Computed values

- Cs$_{2}$O [P4$_{2}$/nmc, tetragonal]: DFT-PBE magnetization M 0.00 Bohr magnetons per atom
- Cu$_{6}$FeO$_{8}$ [Fm-3m, cubic]: DFT-r2SCAN magnetization M 0.26 Bohr magnetons per atom
- Li$_{6}$BeSiN$_{4}$ [I-4, tetragonal]: DFT-r2SCAN magnetization M 0.00 Bohr magnetons per atom
- PbBr$_{2}$ [Fm-3m, cubic]: vdW-DF-cx magnetization M 0.00 Bohr magnetons per atom
- HgMnF4 [I41md]: DFT-r2SCAN magnetization M 0.00 Bohr magnetons per atom
- TlAgSnTe$_{4}$ [I-4, tetragonal]: r2SCAN+rVV10 magnetization M 0.00 Bohr magnetons per atom
- ZnBe2N2 [P63mc]: r2SCANh magnetization M 0.00 Bohr magnetons per atom
- NaMnO$_{2}$ [Cm, monoclinic]: r2SCAN+U magnetization M 0.00 Bohr magnetons per atom
- TcI$_{3}$ [Pmmn, orthorhombic]: DFT-r2SCAN magnetization M 0.00 Bohr magnetons per atom
- Li$_{2}$MnF$_{5}$ [C2/c, monoclinic]: DFT-PBE magnetization M 0.00 Bohr magnetons per atom
- double perovskite BiNaCs₂F₆: r2SCAN+rVV10 magnetization M 0.00 Bohr magnetons per atom
- BaCaP2S6 [P21]: DFT-PBE magnetization M 0.00 Bohr magnetons per atom